DFT results

Formula	Space group	Method	Remark	Energy of formation [eV per atom]
Ga3CdPd8	No. 1	r2SCAN meta-GGA	-	-0.54
Al2PbGaPt12	No. 139	r2SCAN meta-GGA	-	-0.50
Zr8Bi	I4/mmm	r2SCAN meta-GGA	-	-0.12
Zr2SeS	Pc	r²SCAN+SOC	-	-1.68
PtLa4SeTe2	No. 74	r²SCAN+SOC	doubtful: it includes the strain energy of another functional's geometry	-1.77
Sc3RuGa2Al3	P-62m	vdW-DF	-	-0.67
Cu3Rh3S8	No. 166	r2SCAN meta-GGA	-	-0.48
HgTi2Cl4	No. 12	DFT-LDA	doubtful: it includes the strain energy of another functional's geometry	-1.48
SnBa4GeP4	No. 4	rMS-RPBEl	doubtful: it includes the strain energy of another functional's geometry	-0.89
SnTiSc2N	No. 123	r²SCAN+rVV10	-	-1.23
Sr3BaS4	No. 123	r²SCAN+D3(BJ)	-	-2.54
Ga2CuSc2	No. 12	PET-OMat-S (machine-learned potential)	-	-0.53
Ir2TiCaGe	No. 119	DFT (PBEsol)	-	-0.65
Ga2Y3Ge2	No. 12	BEEF-vdW	-	-0.72
Zr5IrGa2	I4/mmm	r2SCAN meta-GGA	-	-0.48
GaAlBi2O6	No. 27	SevenNet-0 (machine-learned potential)	-	-1.86
AlGaS3	No. 62	PET-OMat-S (machine-learned potential)	-	-0.88
Hf3Sc2YN6	No. 12	PET-OMAD-S (machine-learned potential)	-	-2.05
Si4SeS3	No. 5	r²SCAN+rVV10	-	-0.44
Co4RuSi5	No. 123	HSE06 hybrid DFT	doubtful: it includes the strain energy of another functional's geometry	-0.26
Al5Ni2Pt2Ru	No. 99	PET-OMat-S (machine-learned potential)	-	-0.79
In10N2As5PSb2	Pm	PET-OMAD-S (machine-learned potential)	-	0.03
AlNb6Si2C3	No. 63	MACE-MPA-0 (machine-learned potential)	-	-0.56
GaV4GeC2	No. 187	DFT-LDA	doubtful: it includes the strain energy of another functional's geometry	-0.57